Simulation summary

Crystal  System  Theory  Remark  Transition level above valence band of amorphous InGaZnO4 (+4/+3) [eV]
an O vacancy with added S near the interface of amorphous SiO2 on amorphous InGaZnO4 (model 2)  1.3 Å into the amorphous InGaZnO4 from interface 2  DFT (r2SCAN)  one site in one model; a metastable level in HSE06; the glass itself may hold the carrier; includes a wider rearrangement of the stack; an unsure charge correction; its depth differs with its charge; the same calculation in HSE06 missed its lab check  1.49